## Ni3Sb2As2 in P21/c
DFT (PBEsol) results
formation energy per atom: -0.25 eV atom⁻¹

## VAl5 in P6322
MACE-MPA-0 (machine-learned potential) results
formation energy per atom: -0.15 eV atom⁻¹